Formula, Case, Method, Shortest Ru-Ru bond length at the adsorbate/surface interface [angstrom], "Shortest interfacial C–Ru bond, adsorbate C to surface Ru [angstrom]", "Shortest interfacial O–Ru bond, adsorbate O to surface Ru [angstrom]", Largest Ru-C bond length inside the adsorbate [angstrom], Longest carbon-carbon bond length in the adsorbate [angstrom], C–O bond distance in the adsorbate [angstrom]
Ru(CH3)Cp(CO)2 adsorbed on Ru(0001) precovered with 7.5 CO per nm², supercell area of 1.59 nm², rev-vdW-DF2, 2.78, 2.10, 2.15, 2.36, 1.45, 1.25